Task: estimate the DFT-PBEsol result for hexagonal TaN (No. 187) (WC structure, sheared on the (0001) plane in the [1-100] direction with 4 GPa superimposed hydrostatic pressure, other stresses relaxed, stress and strain measured from the pressurized state) (remark: not checked against measurements).
Answer: ideal shear strength (first maximum of the true stress) 30.0 GPa and critical engineering shear strain at the stress peak 15.5 %

Task: estimate the HSE06 on r2SCAN geometries result for an ordered alloy with Ge substituting for 1 of 2 Si atoms in Si (No. 227) (electrically neutral F-43m cell of SiGe, shear loading along [11-2] on (111), fully relaxed apart from the imposed shear) (remark: not checked against measurements; a rough estimate, from a coarse k-mesh; earlier instabilities weren't tested).
Answer: ideal shear strength (estimated at the r2SCAN peak strain) 7.82 GPa

Q: What does RPBE give for hexagonal AlN (No. 186) (wurtzite, (0001)[1-100] shear under constant 2 GPa hydrostatic tension, other stress components relaxed, stress and strain relative to the hydrostatic state) (remark: not checked against measurements)?
A: The ideal shear strength (first maximum of the true stress) is 19.9 GPa and the critical engineering shear strain at the stress peak is 29.9 %.